Computed values

* BaNi2Ga2 (I4/mmm): SevenNet-0 (machine-learned potential) lowest optical phonon at the zone centre (negative if imaginary) 73.94 cm⁻¹